{"compound": "RhMnCl₆", "space_group": "C2", "system": "nanosheet, 2 layers", "method": "r2SCAN+rVV10", "cleavage energy [J/m2]": 0.2}
{"compound": "Pt₂Se₃Te", "space_group": "Pm", "system": "nanosheet, 1 layer", "method": "rVV10", "cleavage energy [J/m2]": 0.5}
{"compound": "VMoS₄", "space_group": "Cm", "system": "nanosheet, 2 layers", "method": "SCAN+rVV10", "cleavage energy [J/m2]": 0.4}
{"compound": "TeSe2", "space_group": "R-3m", "system": "sheet, 2 layers", "method": "r2SCAN+D3(BJ)", "cleavage energy [J/m2]": 0.4}